Relaxed structures from a DFT study of a Si vacancy near the interface of Al2O3 on 4H-SiC(0001)

They can include metastable forms and reference structures, such as a clean host or a free molecule. Learned potentials proposed many of the starting structures, and made any amorphous part.

A periodic cell (Al50C75H4O81Si74, charge +1, net moment 1 μB), relaxed in r2SCAN:
284
Lattice="11.0974 0 0 -0.4268 11.0892 0 0.2194 0.2714 24.2736" pbc="T T T"
C 8.18 0.768 0.139
C 10.322 3.054 0.239
C 7.314 3.719 0.223
C 4.289 4.411 0.196
C 6.486 6.631 0.227
C 0.443 8.188 0.203
C 5.591 9.604 0.199
C 0.063 0.068 0.301
C 3.437 7.503 0.308
C 8.68 8.887 0.263
C 2.595 10.46 0.302
C 5.188 1.485 0.359
C 2.221 2.313 0.396
C 1.293 5.215 0.383
C 9.462 5.954 0.425
Si 6.502 0.228 0.825
Si 8.599 2.494 0.808
Si 4.743 6.168 0.774
Si 6.897 8.373 0.78
Si 0.462 1.819 0.89
Si 5.616 3.243 0.868
Si 7.733 5.422 0.899
Si 1.706 6.998 0.87
Si 3.929 9.2 0.93
Si 0.881 9.874 0.883
Si 9.004 10.655 0.851
Si 3.499 1.048 1.013
Si 2.639 4.036 1.01
Si 9.923 7.673 0.978
Si 10.705 4.718 1.057
C 4.742 6.208 2.717
C 6.92 8.397 2.721
C 6.503 0.249 2.785
C 0.493 1.783 2.789
C 8.582 2.488 2.761
C 5.611 3.236 2.785
C 7.735 5.442 2.788
C 1.757 6.958 2.783
C 9.893 7.68 2.835
C 3.91 9.211 2.817
C 0.928 9.909 2.778
C 9.047 10.638 2.768
C 3.492 1.038 2.863
C 2.616 4.013 2.858
C 10.713 4.72 2.89
Si 7.36 10.1 3.349
Si 1.765 0.542 3.426
Si 9.87 1.284 3.395
Si 6.876 1.971 3.437
Si 8.99 4.205 3.438
Si 6.021 4.974 3.396
Si 3.048 5.749 3.419
Si 8.181 7.163 3.394
Si 5.19 7.933 3.359
Si 2.202 8.684 3.419
Si 10.326 9.407 3.407
Si 3.908 2.782 3.454
Si 0.908 3.496 3.465
Si 0.069 6.456 3.461
Si 4.388 10.916 3.486
C 1.759 0.55 5.313
C 9.828 1.26 5.292
C 3.878 2.794 5.333
C 0.894 3.496 5.34
C 8.972 4.198 5.322
C 6.018 4.989 5.293
C 3.05 5.753 5.312
C 0.068 6.454 5.337
C 8.185 7.187 5.284
C 5.21 7.983 5.266
C 2.226 8.714 5.311
C 10.315 9.405 5.292
C 6.774 1.874 5.391
C 4.474 11.014 5.409
Si 0.469 1.771 5.945
Si 5.579 3.269 5.95
Si 2.603 4.023 5.95
Si 7.72 5.463 5.932
Si 4.756 6.236 5.931
Si 9.886 7.683 5.933
Si 6.921 8.403 5.893
Si 3.947 9.233 5.947
Si 0.926 9.919 5.94
Si 9.054 10.62 5.904
Si 3.464 1.075 5.954
Si 8.521 2.467 5.954
Si 10.702 4.721 5.952
Si 1.778 6.976 5.953
C 6.145 0.602 6.09
C 6.381 0.372 7.622
C 3.436 1.071 7.822
C 0.458 1.788 7.819
C 8.555 2.537 7.821
C 5.587 3.304 7.822
C 2.599 4.024 7.83
C 10.703 4.745 7.829
C 7.724 5.506 7.805
C 4.739 6.252 7.81
C 1.753 6.968 7.831
C 9.859 7.715 7.802
C 6.874 8.487 7.76
C 3.876 9.198 7.819
C 0.894 9.917 7.814
C 8.964 10.66 7.764
Si 8.088 0.81 8.377
Si 5.142 1.581 8.426
Si 10.265 3.015 8.445
Si 6.446 6.734 8.439
Si 8.573 8.941 8.433
Si 5.581 9.723 8.395
Si 10.708 11.147 8.425
Si 2.169 2.299 8.46
Si 7.292 3.799 8.467
Si 4.308 4.526 8.455
Si 1.314 5.243 8.469
Si 9.429 5.998 8.451
Si 3.456 7.474 8.46
Si 0.466 8.19 8.458
Si 2.594 10.437 8.459
C 8.086 0.796 10.282
C 5.158 1.577 10.292
C 10.253 3.003 10.321
C 4.31 4.517 10.345
C 9.441 6.02 10.316
C 6.451 6.741 10.318
C 0.467 8.181 10.345
C 8.561 8.956 10.299
C 5.578 9.699 10.309
C 10.703 11.132 10.304
C 2.178 2.302 10.364
C 7.304 3.822 10.376
C 1.31 5.226 10.372
C 3.443 7.47 10.352
C 2.59 10.445 10.354
Si 0.454 1.776 10.905
Si 8.532 2.515 10.888
Si 5.603 3.292 10.931
Si 10.669 4.745 10.95
Si 4.752 6.252 10.948
Si 3.873 9.196 10.942
Si 8.97 10.676 10.89
Si 6.388 0.322 10.964
Si 3.471 1.085 10.962
Si 2.607 4.026 10.96
Si 7.765 5.574 11.032
Si 1.738 6.942 10.973
Si 9.841 7.741 10.962
Si 6.857 8.46 10.974
Si 0.889 9.898 10.955
H 0.484 1.707 12.378
H 4.743 6.23 12.438
O 8.419 2.424 12.546
O 10.55 4.687 12.532
O 9.045 10.758 12.522
O 6.181 0.374 12.596
O 3.622 1.167 12.635
O 5.592 3.208 12.599
O 2.76 4.031 12.638
O 1.817 6.894 12.633
O 9.722 7.922 12.61
O 6.886 8.34 12.573
O 3.786 9.287 12.589
O 0.875 9.699 12.597
O 7.951 5.76 12.655
Al 8.071 7.459 13.549
Al 4.255 10.842 13.473
Al 3.998 2.906 13.571
Al 9.551 1.055 13.743
Al 6.894 2.36 13.744
Al 9.362 4.109 13.685
Al 1.98 8.488 13.69
Al 10.147 9.443 13.694
Al 2.544 5.426 13.947
O 10.322 2.626 14.134
O 10.474 11.129 14.394
O 7.953 1.035 14.605
O 5.131 1.943 14.631
O 7.732 3.782 14.571
O 8.667 8.933 14.612
O 2.705 10.139 14.586
O 3.925 4.396 14.736
O 2.865 7.089 14.73
O 0.447 8.754 14.771
O 2.034 1.697 14.866
Al 1.091 11.072 14.862
O 1.252 4.561 14.964
Al 0.701 2.811 15.062
O 9.754 5.24 15.059
O 5.153 10.46 15.125
O 7.607 6.833 15.233
Al 7.925 5.146 15.725
Al 6.685 11.178 15.778
Al 0.126 5.5 15.989
Al 3.82 9.616 16.055
Al 4.739 1.383 16.248
Al 8.139 8.388 16.221
Al 4.438 4.401 16.422
Al 2.835 7.167 16.491
O 10.956 2.39 16.637
O 0.969 6.894 16.636
Al 0.366 8.621 16.6
O 0.584 10.684 16.608
O 6.232 4.384 16.752
O 4.527 8.005 16.822
O 2.304 8.888 16.836
O 6.398 1.381 16.894
O 7.359 10.013 16.905
O 3.468 11.123 17.015
O 4.05 2.779 17.137
O 9.699 8.466 17.146
O 8.871 5.056 17.319
O 3.249 5.537 17.268
Al 0.232 0.942 17.565
O 0.336 4.706 17.643
Al 6.852 2.947 17.69
O 7.29 7.44 17.717
Al 10.032 3.567 17.756
Al 1.921 10.441 17.85
O 8.529 2.614 18.092
Al 5.626 7.774 18.199
O 1.845 1.095 18.383
Al 1.874 5.168 18.413
Al 8.639 6.468 18.363
O 9.658 11.215 18.548
Al 3.279 2.115 18.58
O 0.579 9.071 18.621
Al 7.117 10.306 18.688
O 5.543 9.47 18.897
Al 9.895 9.072 18.972
O 10.632 2.61 19.24
O 2.379 3.556 19.206
O 2.708 9.976 19.336
Al 9.152 1.454 19.406
O 6.165 3.449 19.359
O 9.822 7.235 19.419
O 4.598 1.182 19.482
O 5.359 6.448 19.513
O 7.364 0.804 19.567
O 8.185 9.295 19.616
O 1.697 6.43 19.685
Al 4.31 10.465 19.674
O 8.137 5.501 19.775
Al 1.78 8.421 19.838
Al 6.477 5.104 19.945
Al 1.016 2.828 20.116
Al 5.933 2.031 20.451
O 3.364 8.114 20.642
Al 9.442 6.281 20.922
Al 4.43 6.878 21.05
O 10.205 9.685 20.961
O 1.529 1.359 21.052
O 9.625 1.145 21.21
O 0.686 4.168 21.198
Al 1.514 5.802 21.429
Al 8.514 9.175 21.408
O 4.512 10.321 21.442
Al 11.169 0.247 21.491
O 1.368 9.121 21.525
O 4.442 2.545 21.62
O 3.432 5.463 21.62
O 11.036 6.843 21.733
O 8.29 7.386 21.721
O 7.215 2.325 21.803
O 6.449 5.13 21.79
O 5.729 7.864 21.858
O 9.256 4.68 22.027
O 7.267 10.344 21.985
Al 3.001 1.435 22.132
Al 3.027 9.331 22.055
Al 8.266 0.927 22.384
Al 7.664 3.942 22.523
Al -0.003 8.525 22.517
Al 5.746 9.582 22.494
Al 3.96 4.054 22.626
Al 6.888 6.771 22.566
Al 10.849 4.185 22.741
O 9.37 9.14 23.126
O 2.774 10.962 23.057
O 0.387 0.342 23.151
O 2.624 2.804 23.197
O 1.229 5.245 23.23
O 3.549 8.077 23.163
H 5.39 1.735 23.538
H 9.734 6.27 23.611

A periodic cell (Al50C75H4O81Si74, net moment 2 μB), relaxed in r2SCAN:
284
Lattice="11.0974 0 0 -0.4268 11.0892 0 0.2194 0.2714 24.2736" pbc="T T T"
C 8.172 0.797 0.12
C 10.334 3.08 0.211
C 7.314 3.753 0.196
C 4.274 4.445 0.166
C 6.478 6.664 0.227
C 0.432 8.209 0.211
C 5.575 9.629 0.184
C 0.044 0.087 0.312
C 5.167 1.519 0.315
C 3.426 7.521 0.298
C 8.667 8.914 0.274
C 2.582 10.477 0.306
C 2.214 2.331 0.4
C 1.294 5.237 0.378
C 9.46 5.981 0.424
Si 6.478 0.268 0.796
Si 8.609 2.527 0.768
Si 5.606 3.278 0.82
Si 4.734 6.193 0.769
Si 6.881 8.408 0.807
Si 0.453 1.837 0.894
Si 7.729 5.456 0.895
Si 1.7 7.018 0.873
Si 3.92 9.215 0.927
Si 0.865 9.896 0.897
Si 8.98 10.682 0.877
Si 3.496 1.066 1.01
Si 2.64 4.053 1.009
Si 10.706 4.741 1.049
Si 9.909 7.701 0.993
C 6.464 0.308 2.713
C 8.618 2.544 2.69
C 5.6 3.291 2.721
C 4.732 6.225 2.708
C 6.891 8.454 2.739
C 0.483 1.797 2.793
C 7.733 5.483 2.78
C 1.75 6.968 2.782
C 9.876 7.712 2.847
C 3.893 9.216 2.808
C 0.903 9.926 2.789
C 8.987 10.67 2.789
C 3.491 1.046 2.864
C 2.627 4.014 2.858
C 10.724 4.744 2.881
Si 6.903 2.05 3.286
Si 1.759 0.556 3.43
Si 9.843 1.312 3.403
Si 3.941 2.783 3.445
Si 8.998 4.248 3.422
Si 6.022 5.004 3.381
Si 3.047 5.753 3.42
Si 8.152 7.217 3.41
Si 5.176 7.941 3.374
Si 2.182 8.695 3.422
Si 10.278 9.45 3.429
Si 7.262 10.19 3.432
Si 0.914 3.507 3.463
Si 0.058 6.483 3.464
Si 4.391 10.913 3.469
C 1.778 0.555 5.316
C 9.765 1.335 5.301
C 4.02 2.75 5.325
C 0.932 3.498 5.337
C 9.003 4.272 5.305
C 6.044 5.005 5.277
C 3.047 5.726 5.313
C 0.052 6.476 5.34
C 8.151 7.24 5.303
C 5.162 7.919 5.283
C 2.175 8.691 5.313
C 10.245 9.469 5.314
C 7.124 10.24 5.385
C 4.502 10.884 5.4
Si 3.539 1.031 5.944
Si 0.45 1.786 5.94
Si 8.427 2.603 5.941
Si 5.782 3.268 5.947
Si 2.667 3.986 5.941
Si 10.725 4.736 5.945
Si 7.735 5.513 5.923
Si 4.751 6.204 5.933
Si 1.763 6.955 5.95
Si 9.857 7.723 5.934
Si 6.844 8.436 5.942
Si 3.901 9.152 5.943
Si 0.887 9.924 5.938
Si 8.922 10.695 5.937
C 5.917 10.987 6.081
C 6.423 0.221 7.62
C 3.461 1.028 7.812
C 0.47 1.764 7.817
C 8.552 2.511 7.824
C 5.625 3.253 7.825
C 2.623 3.983 7.821
C 10.713 4.721 7.826
C 7.736 5.478 7.81
C 4.749 6.2 7.822
C 1.755 6.934 7.832
C 9.86 7.7 7.809
C 6.863 8.41 7.822
C 3.877 9.145 7.83
C 0.899 9.895 7.819
C 8.995 10.649 7.808
Si 8.105 0.764 8.383
Si 5.189 1.502 8.373
Si 2.189 2.259 8.443
Si 10.273 2.985 8.433
Si 4.329 4.472 8.445
Si 9.438 5.978 8.448
Si 8.568 8.919 8.444
Si 10.711 11.122 8.435
Si 7.313 3.77 8.479
Si 1.329 5.205 8.457
Si 6.457 6.688 8.47
Si 3.46 7.423 8.466
Si 0.47 8.166 8.455
Si 5.584 9.629 8.456
Si 2.604 10.394 8.453
C 8.091 0.76 10.294
C 5.186 1.519 10.261
C 10.264 2.97 10.318
C 4.324 4.467 10.341
C 9.454 5.989 10.32
C 0.478 8.15 10.349
C 8.566 8.922 10.32
C 10.717 11.104 10.318
C 2.194 2.263 10.352
C 7.321 3.788 10.386
C 1.325 5.188 10.362
C 6.461 6.683 10.357
C 3.451 7.421 10.363
C 5.577 9.635 10.364
C 2.603 10.405 10.355
Si 3.49 1.047 10.941
Si 0.469 1.747 10.903
Si 8.543 2.478 10.886
Si 5.619 3.242 10.913
Si 2.619 3.985 10.948
Si 10.687 4.712 10.942
Si 8.981 10.645 10.895
Si 6.397 0.273 10.972
Si 7.786 5.527 11.047
Si 4.759 6.197 10.96
Si 1.745 6.902 10.971
Si 9.853 7.711 10.966
Si 6.867 8.406 11.003
Si 3.869 9.146 10.961
Si 0.898 9.871 10.952
H 0.499 1.704 12.379
O 8.424 2.399 12.548
O 10.589 4.662 12.527
H 4.722 6.167 12.452
O 9.053 10.737 12.531
O 6.176 0.332 12.604
O 3.635 1.144 12.62
O 5.6 3.169 12.585
O 2.764 4.004 12.63
O 1.823 6.858 12.636
O 9.742 7.894 12.62
O 6.905 8.274 12.603
O 3.746 9.242 12.615
O 0.88 9.68 12.598
O 8.017 5.689 12.68
Al 4.245 10.822 13.473
Al 4.002 2.893 13.557
Al 8.114 7.428 13.565
Al 9.551 1.059 13.733
Al 6.901 2.353 13.744
Al 9.351 4.134 13.659
Al 2.004 8.486 13.675
Al 10.16 9.442 13.687
Al 2.546 5.426 13.925
O 10.31 2.636 14.132
O 10.476 11.134 14.392
O 7.955 1.027 14.605
O 5.13 1.941 14.631
O 7.732 3.771 14.579
O 8.693 8.915 14.618
O 2.711 10.153 14.594
O 3.931 4.396 14.723
O 2.873 7.091 14.727
O 0.464 8.765 14.773
O 2.03 1.699 14.858
Al 1.091 11.071 14.86
Al 0.695 2.816 15.045
O 1.258 4.564 14.957
O 9.755 5.249 15.049
O 5.153 10.454 15.13
O 7.612 6.825 15.241
Al 7.927 5.137 15.726
Al 6.682 11.179 15.778
Al 0.131 5.504 15.977
Al 3.819 9.622 16.061
Al 4.737 1.388 16.247
Al 8.142 8.389 16.222
Al 4.437 4.405 16.41
Al 2.836 7.172 16.486
O 10.958 2.4 16.63
O 0.971 6.9 16.63
Al 0.368 8.627 16.598
O 0.584 10.692 16.608
O 6.231 4.388 16.749
O 4.527 8.012 16.823
O 2.305 8.893 16.842
O 6.396 1.386 16.892
O 7.362 10.016 16.902
O 3.467 11.13 17.018
O 4.049 2.786 17.132
O 9.7 8.468 17.15
O 8.878 5.066 17.314
O 3.25 5.542 17.261
Al 0.231 0.953 17.56
O 0.339 4.714 17.634
Al 6.848 2.952 17.69
Al 10.034 3.576 17.749
O 7.29 7.449 17.716
Al 1.918 10.451 17.85
O 8.528 2.627 18.085
Al 5.626 7.786 18.201
O 1.843 1.107 18.379
Al 1.873 5.18 18.408
Al 8.644 6.48 18.358
O 9.654 11.228 18.54
Al 3.277 2.126 18.577
O 0.577 9.084 18.62
Al 7.119 10.317 18.686
O 5.541 9.485 18.892
Al 9.895 9.083 18.978
O 10.633 2.623 19.233
O 2.377 3.567 19.199
O 2.702 9.996 19.339
Al 9.149 1.466 19.401
O 6.159 3.467 19.353
O 9.824 7.245 19.417
O 4.599 1.195 19.474
O 5.356 6.467 19.51
O 7.365 0.818 19.553
O 8.184 9.305 19.615
O 1.693 6.449 19.673
Al 4.307 10.478 19.675
O 8.135 5.513 19.764
Al 1.778 8.436 19.837
Al 6.474 5.124 19.94
Al 1.014 2.842 20.113
Al 5.92 2.055 20.453
O 3.365 8.132 20.63
Al 9.439 6.295 20.922
O 10.199 9.704 20.958
O 1.518 1.373 21.053
Al 4.429 6.899 21.054
O 9.619 1.164 21.2
O 0.691 4.192 21.184
Al 1.516 5.827 21.423
Al 8.51 9.191 21.414
O 4.505 10.338 21.44
Al 11.157 0.265 21.499
O 1.362 9.127 21.523
O 4.422 2.564 21.604
O 3.427 5.476 21.593
O 11.033 6.861 21.732
O 8.285 7.4 21.712
O 7.21 2.348 21.786
O 6.45 5.157 21.778
O 5.728 7.887 21.85
O 9.264 4.699 22.009
O 7.262 10.367 21.97
Al 2.99 1.446 22.137
Al 3.02 9.345 22.057
Al 8.262 0.948 22.381
Al 7.668 3.969 22.507
Al -0.008 8.541 22.532
Al 5.745 9.604 22.494
Al 3.934 4.073 22.617
Al 6.884 6.796 22.572
Al 10.86 4.213 22.731
O 3.529 8.068 23.145
O 9.355 9.152 23.129
O 2.756 10.971 23.054
O 0.362 0.348 23.158
O 2.613 2.815 23.195
O 1.246 5.268 23.218
H 5.344 1.77 23.495
H 9.738 6.303 23.61

A periodic cell (Al50C75H4O81Si74, net moment 2 μB), relaxed in r2SCAN:
284
Lattice="11.0974 0 0 -0.4268 11.0892 0 0.2194 0.2714 24.2736" pbc="T T T"
C 8.174 0.772 0.122
C 10.315 3.056 0.239
C 7.307 3.719 0.22
C 4.278 4.417 0.195
C 6.48 6.625 0.208
C 0.441 8.187 0.204
C 8.68 8.888 0.243
C 5.583 9.607 0.178
C 0.06 0.07 0.286
C 5.17 1.497 0.328
C 3.432 7.504 0.301
C 2.589 10.461 0.3
C 2.208 2.316 0.4
C 1.286 5.218 0.386
C 9.456 5.955 0.422
Si 6.484 0.242 0.802
Si 8.591 2.492 0.809
Si 4.74 6.173 0.775
Si 6.893 8.369 0.762
Si 9.002 10.656 0.839
Si 0.45 1.816 0.898
Si 5.606 3.246 0.863
Si 7.726 5.424 0.898
Si 1.704 7 0.875
Si 3.929 9.202 0.926
Si 0.875 9.878 0.885
Si 3.492 1.053 1.008
Si 2.631 4.038 1.015
Si 9.916 7.675 0.978
Si 10.698 4.719 1.061
C 6.477 0.271 2.721
C 4.741 6.217 2.719
C 6.916 8.389 2.669
C 9.042 10.637 2.734
C 0.479 1.78 2.795
C 8.576 2.485 2.758
C 5.603 3.243 2.779
C 7.732 5.445 2.784
C 1.755 6.961 2.783
C 9.89 7.683 2.83
C 3.91 9.214 2.81
C 0.923 9.909 2.776
C 3.482 1.043 2.857
C 2.608 4.017 2.861
C 10.707 4.721 2.891
Si 7.326 10.109 3.314
Si 1.756 0.541 3.427
Si 9.849 1.261 3.407
Si 6.865 1.967 3.42
Si 8.983 4.203 3.439
Si 6.02 4.981 3.394
Si 3.051 5.755 3.422
Si 8.172 7.177 3.392
Si 5.21 7.949 3.364
Si 2.204 8.689 3.42
Si 10.31 9.414 3.411
Si 3.903 2.784 3.451
Si 0.898 3.492 3.469
Si 0.065 6.46 3.462
Si 4.389 10.925 3.469
C 1.755 0.546 5.313
C 9.792 1.201 5.305
C 3.877 2.796 5.33
C 0.887 3.482 5.343
C 8.971 4.192 5.324
C 6.023 4.995 5.291
C 3.066 5.763 5.314
C 0.077 6.447 5.339
C 8.192 7.195 5.282
C 5.269 8.024 5.274
C 2.236 8.716 5.312
C 10.319 9.399 5.295
C 6.769 1.875 5.381
C 4.472 11.021 5.399
Si 3.462 1.075 5.946
Si 0.441 1.742 5.943
Si 8.52 2.448 5.947
Si 5.582 3.274 5.941
Si 2.604 4.024 5.945
Si 10.701 4.715 5.95
Si 7.725 5.479 5.926
Si 4.787 6.269 5.927
Si 1.787 6.979 5.949
Si 9.891 7.682 5.927
Si 7.033 8.535 5.918
Si 3.969 9.236 5.939
Si 0.918 9.915 5.938
Si 8.95 10.509 5.949
C 6.151 0.597 6.076
C 6.393 0.363 7.618
C 3.443 1.069 7.819
C 0.462 1.781 7.822
C 8.559 2.53 7.821
C 5.593 3.301 7.818
C 2.604 4.023 7.827
C 10.707 4.741 7.83
C 7.73 5.505 7.807
C 4.75 6.253 7.812
C 1.761 6.967 7.832
C 9.865 7.713 7.807
C 6.881 8.468 7.805
C 3.888 9.197 7.82
C 0.901 9.915 7.819
C 8.995 10.659 7.821
Si 8.104 0.799 8.383
Si 5.153 1.574 8.416
Si 10.27 3.009 8.441
Si 4.316 4.527 8.445
Si 9.435 5.997 8.45
Si 6.456 6.737 8.449
Si 5.596 9.711 8.402
Si 10.712 11.143 8.44
Si 2.173 2.296 8.45
Si 7.3 3.797 8.458
Si 1.32 5.242 8.463
Si 3.466 7.474 8.457
Si 0.471 8.189 8.457
Si 8.578 8.94 8.458
Si 2.602 10.432 8.454
C 8.092 0.792 10.294
C 5.165 1.572 10.289
C 10.259 2.998 10.322
C 4.317 4.514 10.34
C 9.448 6.015 10.321
C 6.458 6.727 10.338
C 8.571 8.947 10.326
C 5.586 9.695 10.326
C 10.718 11.131 10.324
C 2.185 2.3 10.36
C 7.311 3.816 10.373
C 1.318 5.224 10.368
C 3.452 7.466 10.354
C 0.475 8.178 10.352
C 2.599 10.442 10.355
Si 0.464 1.776 10.909
Si 8.538 2.511 10.884
Si 5.61 3.288 10.922
Si 10.679 4.74 10.947
Si 3.879 9.193 10.944
Si 8.981 10.671 10.897
Si 6.395 0.32 10.967
Si 3.477 1.083 10.954
Si 2.614 4.022 10.951
Si 7.775 5.562 11.036
Si 4.758 6.244 10.951
Si 1.746 6.939 10.969
Si 9.851 7.734 10.971
Si 6.865 8.45 10.987
Si 0.899 9.898 10.958
H 0.496 1.728 12.384
H 4.73 6.216 12.443
O 8.422 2.431 12.548
O 10.57 4.681 12.532
O 9.049 10.756 12.533
O 6.184 0.383 12.604
O 3.625 1.169 12.632
O 5.597 3.208 12.594
O 2.765 4.031 12.633
O 1.825 6.888 12.634
O 9.735 7.91 12.625
O 6.891 8.319 12.589
O 3.782 9.286 12.596
O 0.884 9.698 12.604
O 7.981 5.73 12.667
Al 4.253 10.847 13.471
Al 4.005 2.912 13.559
Al 8.087 7.448 13.554
Al 9.552 1.06 13.742
Al 6.895 2.356 13.736
Al 9.35 4.121 13.666
Al 1.987 8.492 13.684
Al 10.147 9.445 13.695
Al 2.544 5.433 13.932
O 10.314 2.634 14.135
O 10.471 11.133 14.401
O 7.955 1.036 14.607
O 5.126 1.946 14.63
O 7.727 3.777 14.577
O 8.673 8.929 14.618
O 2.707 10.145 14.59
O 3.927 4.401 14.731
O 2.868 7.094 14.729
O 0.452 8.761 14.774
O 2.026 1.695 14.87
Al 1.088 11.068 14.86
O 1.255 4.564 14.96
Al 0.696 2.815 15.053
O 9.752 5.242 15.053
O 5.153 10.461 15.125
O 7.608 6.831 15.236
Al 7.927 5.143 15.723
Al 6.683 11.181 15.777
Al 0.126 5.503 15.98
Al 3.82 9.618 16.053
Al 4.734 1.387 16.245
Al 8.137 8.388 16.222
Al 4.434 4.403 16.418
Al 2.834 7.169 16.489
O 10.953 2.396 16.633
O 0.968 6.896 16.632
Al 0.365 8.623 16.602
O 0.582 10.683 16.607
O 6.226 4.386 16.754
O 4.527 8.006 16.82
O 2.306 8.89 16.838
O 6.393 1.384 16.891
O 7.357 10.015 16.901
O 3.468 11.124 17.014
O 4.045 2.783 17.135
O 9.696 8.463 17.149
O 8.872 5.062 17.316
O 3.246 5.54 17.266
Al 0.229 0.946 17.556
O 0.334 4.71 17.636
Al 6.845 2.949 17.689
O 7.285 7.442 17.716
Al 10.028 3.572 17.752
Al 1.92 10.445 17.847
O 8.523 2.621 18.087
Al 5.622 7.775 18.202
O 1.842 1.1 18.372
Al 1.869 5.174 18.411
Al 8.637 6.474 18.361
O 9.652 11.224 18.537
Al 3.273 2.12 18.58
O 0.578 9.069 18.614
Al 7.115 10.308 18.685
O 5.538 9.475 18.89
Al 9.896 9.076 18.979
O 10.626 2.619 19.236
O 2.371 3.561 19.201
O 2.699 9.986 19.338
Al 9.146 1.459 19.401
O 6.156 3.453 19.355
O 9.822 7.234 19.419
O 4.595 1.186 19.475
O 5.352 6.451 19.512
O 7.364 0.806 19.555
O 8.179 9.291 19.608
O 1.691 6.433 19.684
Al 4.305 10.469 19.672
O 8.131 5.504 19.768
Al 1.776 8.423 19.836
Al 6.471 5.107 19.942
Al 1.008 2.836 20.114
Al 5.915 2.042 20.456
O 3.364 8.12 20.628
Al 9.437 6.28 20.923
O 10.203 9.7 20.927
O 1.524 1.364 21.036
Al 4.423 6.882 21.056
O 9.62 1.152 21.202
O 0.679 4.172 21.198
Al 1.509 5.804 21.432
Al 8.52 9.179 21.402
O 4.512 10.322 21.434
Al 11.162 0.252 21.484
O 1.364 9.113 21.523
O 4.421 2.551 21.611
O 3.423 5.463 21.614
O 11.031 6.843 21.731
O 8.286 7.39 21.715
O 7.205 2.329 21.792
O 6.444 5.131 21.781
O 5.728 7.868 21.846
O 9.251 4.681 22.021
O 7.27 10.348 21.969
Al 2.979 1.436 22.139
Al 3.025 9.333 22.055
Al 8.26 0.932 22.38
Al 7.657 3.944 22.525
Al 0.006 8.514 22.531
Al 5.75 9.587 22.486
Al 3.944 4.056 22.632
Al 6.883 6.772 22.559
Al 10.843 4.188 22.747
O 2.773 10.96 23.049
O 0.417 0.365 23.135
O 3.537 8.059 23.149
O 9.386 9.149 23.103
O 2.607 2.809 23.196
O 1.224 5.25 23.229
H 5.353 1.767 23.508
H 9.729 6.269 23.608
